Relaxed structures from a DFT study of WC (P-6m2); WC-type structure, in tension along [10-11]

They can include metastable forms, forms that only their symmetry keeps from distorting, and reference structures, such as a clean host or a free molecule. Many lattices were held, and may come from another functional.

The crystal (WC), relaxed in r2SCAN with its tensile strain held at 1% and its other strains free:
{"group": "Cm", "cell": {"a": 5.082, "b": 2.904, "c": 2.838, "beta": 90.53}, "sites": [["C", "2a", 0.3331, 0, 0.5], ["W", "2a", 0.0003, 0, 0]]}

The crystal (WC), relaxed in r2SCAN with its tensile strain held at 2.5% and its other strains free:
{"group": "Cm", "cell": {"a": 5.14, "b": 2.895, "c": 2.842, "beta": 91.33}, "sites": [["C", "2a", 0.3328, 0, 0.4997], ["W", "2a", 0.0005, 0, 0.0003]]}

The crystal (WC), relaxed in r2SCAN with its tensile strain held at 5% and its other strains free:
{"group": "Cm", "cell": {"a": 5.235, "b": 2.88, "c": 2.848, "beta": 92.67}, "sites": [["C", "2a", 0.3328, 0, 0.4985], ["W", "2a", 0.0005, 0, 0.0015]]}

The crystal (WC), relaxed in r2SCAN with its tensile strain held at 7.5% and its other strains free:
{"group": "Cm", "cell": {"a": 5.329, "b": 2.868, "c": 2.855, "beta": 94.02}, "sites": [["C", "2a", 0.3333, 0, 0.4965], ["W", "2a", 0.5, 0.5, 0.0035]]}

The crystal (WC), relaxed in r2SCAN with its tensile strain held at 10% and its other strains free:
{"group": "Cm", "cell": {"a": 5.415, "b": 2.859, "c": 2.863, "beta": 95.53}, "sites": [["C", "2a", 0.1651, 0.5, 0.508], ["W", "2a", 0.0016, 0, 0.992]]}

The crystal (WC), relaxed in r2SCAN with its tensile strain held at 15% and its other strains free:
{"group": "Cm", "cell": {"a": 5.551, "b": 2.846, "c": 2.889, "beta": 99.16}, "sites": [["C", "2a", 0.1603, 0.5, 0.5207], ["W", "2a", 0.0064, 0, 0.9793]]}

The crystal (WC), relaxed in r2SCAN with its tensile strain held at 13.75% and its other strains free:
{"group": "Cm", "cell": {"a": 5.524, "b": 2.847, "c": 2.882, "beta": 98.12}, "sites": [["C", "2a", 0.3385, 0, 0.4824], ["W", "2a", 0.4948, 0.5, 0.0176]]}

The crystal (WC), relaxed in r2SCAN with its tensile strain held at 12.5% and its other strains free:
{"group": "Cm", "cell": {"a": 5.49, "b": 2.851, "c": 2.875, "beta": 97.22}, "sites": [["C", "2a", 0.1629, 0.5, 0.514], ["W", "2a", 0.0038, 0, 0.986]]}

The crystal (WC), relaxed in PBEsol with its tensile strain held at 1% and its other strains free:
{"group": "Cm", "cell": {"a": 5.061, "b": 2.892, "c": 2.83, "beta": 90.52}, "sites": [["C", "2a", 0.333, 0, 0.5], ["W", "2a", 0.0003, 0, 0]]}

The crystal (WC), relaxed in PBEsol with its tensile strain held at 2.5% and its other strains free:
{"group": "Cm", "cell": {"a": 5.119, "b": 2.881, "c": 2.833, "beta": 91.31}, "sites": [["C", "2a", 0.3326, 0, 0.4997], ["W", "2a", 0.0007, 0, 0.0003]]}

The crystal (WC), relaxed in PBEsol with its tensile strain held at 5% and its other strains free:
{"group": "Cm", "cell": {"a": 5.216, "b": 2.867, "c": 2.839, "beta": 92.63}, "sites": [["C", "2a", 0.3325, 0, 0.4986], ["W", "2a", 0.0009, 0, 0.0014]]}

The crystal (WC), relaxed in PBEsol with its tensile strain held at 7.5% and its other strains free:
{"group": "Cm", "cell": {"a": 5.31, "b": 2.854, "c": 2.845, "beta": 93.97}, "sites": [["C", "2a", 0.3329, 0, 0.4968], ["W", "2a", 0.0005, 0, 0.0032]]}

The crystal (WC), relaxed in PBEsol with its tensile strain held at 10% and its other strains free:
{"group": "Cm", "cell": {"a": 5.398, "b": 2.845, "c": 2.853, "beta": 95.42}, "sites": [["C", "2a", 0.1658, 0.5, 0.507], ["W", "2a", 0.0009, 0, 0.993]]}

The crystal (WC), relaxed in PBEsol with its tensile strain held at 15% and its other strains free:
{"group": "Cm", "cell": {"a": 5.536, "b": 2.833, "c": 2.877, "beta": 99.04}, "sites": [["C", "2a", 0.1609, 0.5, 0.5196], ["W", "2a", 0.0058, 0, 0.9804]]}

The crystal (WC), relaxed in PBEsol with its tensile strain held at 13.75% and its other strains free:
{"group": "Cm", "cell": {"a": 5.508, "b": 2.834, "c": 2.87, "beta": 98.0}, "sites": [["C", "2a", 0.3378, 0, 0.4837], ["W", "2a", 0.4955, 0.5, 0.0163]]}

The crystal (WC), relaxed in PBEsol with its tensile strain held at 12.5% and its other strains free:
{"group": "Cm", "cell": {"a": 5.474, "b": 2.837, "c": 2.864, "beta": 97.1}, "sites": [["C", "2a", 0.1636, 0.5, 0.5129], ["W", "2a", 0.0031, 0, 0.9871]]}

The crystal (WC), relaxed in RPBE with its tensile strain held at 1% and its other strains free:
{"group": "Cm", "cell": {"a": 5.12, "b": 2.926, "c": 2.859, "beta": 90.53}, "sites": [["C", "2a", 0.333, 0, 0.5], ["W", "2a", 0.0003, 0, 0]]}

The crystal (WC), relaxed in RPBE with its tensile strain held at 2.5% and its other strains free:
{"group": "Cm", "cell": {"a": 5.178, "b": 2.916, "c": 2.863, "beta": 91.33}, "sites": [["C", "2a", 0.3328, 0, 0.4997], ["W", "2a", 0.0006, 0, 0.0003]]}

The crystal (WC), relaxed in RPBE with its tensile strain held at 5% and its other strains free:
{"group": "Cm", "cell": {"a": 5.275, "b": 2.902, "c": 2.869, "beta": 92.67}, "sites": [["C", "2a", 0.3328, 0, 0.4985], ["W", "2a", 0.0006, 0, 0.0015]]}

The crystal (WC), relaxed in RPBE with its tensile strain held at 7.5% and its other strains free:
{"group": "Cm", "cell": {"a": 5.369, "b": 2.889, "c": 2.876, "beta": 94.03}, "sites": [["C", "2a", 0.3333, 0, 0.4964], ["W", "2a", 0, 0, 0.0036]]}

The crystal (WC), relaxed in RPBE with its tensile strain held at 10% and its other strains free:
{"group": "Cm", "cell": {"a": 5.456, "b": 2.88, "c": 2.885, "beta": 95.51}, "sites": [["C", "2a", 0.3348, 0, 0.4922], ["W", "2a", 0.4985, 0.5, 0.0078]]}

The crystal (WC), relaxed in RPBE with its tensile strain held at 15% and its other strains free:
{"group": "Cm", "cell": {"a": 5.59, "b": 2.869, "c": 2.911, "beta": 99.22}, "sites": [["C", "2a", 0.3399, 0, 0.4792], ["W", "2a", 0.4934, 0.5, 0.0208]]}

The crystal (WC), relaxed in RPBE with its tensile strain held at 13.75% and its other strains free:
{"group": "Cm", "cell": {"a": 5.563, "b": 2.87, "c": 2.903, "beta": 98.16}, "sites": [["C", "2a", 0.3386, 0, 0.4822], ["W", "2a", 0.4947, 0.5, 0.0178]]}

The crystal (WC), relaxed in RPBE with its tensile strain held at 12.5% and its other strains free:
{"group": "Cm", "cell": {"a": 5.53, "b": 2.873, "c": 2.897, "beta": 97.24}, "sites": [["C", "2a", 0.3372, 0, 0.4859], ["W", "2a", 0.4961, 0.5, 0.0141]]}
